According to DFT-r2SCAN, tetragonal NiYAsO (P4/nmm) has a spin polarisation of the current, negative for the minority spin of 0.0 %, a lowest plasma frequency of any direction of 0.56 eV, a highest plasma frequency of any direction of 5.00 eV, a resistivity times mean free path of 15.4 10⁻¹⁶ Ω m², a resistivity times mean free path, along the best axis of 10.3 10⁻¹⁶ Ω m² and a resistivity times mean free path, along the worst axis of 799.0 10⁻¹⁶ Ω m².
According to r²SCAN+rVV10, tetragonal YAsTe (I4/mmm) has a spin polarisation of the current, negative for the minority spin of 0.0 %.
According to DFT-r2SCAN, orthorhombic SnSr₂N (Cmcm) has a spin polarisation of the current, negative for the minority spin of 0.0 %, a lowest plasma frequency of any direction of 0.43 eV, a highest plasma frequency in r2SCAN of 5.62 eV, a resistivity times mean free path of 32.6 10⁻¹⁶ Ω m², a resistivity times mean free path, along the best axis of 15.1 10⁻¹⁶ Ω m² and a root-mean-square Fermi velocity of 7.43 10⁵ m/s.
According to DFT-r2SCAN, CsTl4Bi3 (R-3m) has a spin polarisation of the current, negative for the minority spin of 0.0 %, a highest plasma frequency of any direction of 3.45 eV, a resistivity times mean free path of 39.6 10⁻¹⁶ Ω m², a resistivity times mean free path, along the best axis of 26.6 10⁻¹⁶ Ω m² and a root-mean-square Fermi velocity of 5.65 10⁵ m/s.